formula; space group; system; method; volume per atom [A^3/atom]
YGe3; Cmcm; at 2 GPa; r2SCAN+D3(BJ)-ATM; 19.9
Mg3Hg3Se2Te4; P3m1; -; r²SCAN; 32.1